First-principles data

Zr2Ge in P4/nmm
functional: r²SCAN
formation energy from the elements: -0.74 eV/atom

InGeTe3 in P-31m, atomically thin sheet, layer number N = 1
functional: LDA
remark: doubtful: it includes the strain energy of another functional's geometry
formation energy from the elements: -0.12 eV/atom

LaScAl4 in F-43m
functional: r²SCAN
formation energy from the elements: -0.47 eV/atom

Mg3Ta2TiOs6 in Cmmm
functional: MS0
formation energy from the elements: -0.12 eV/atom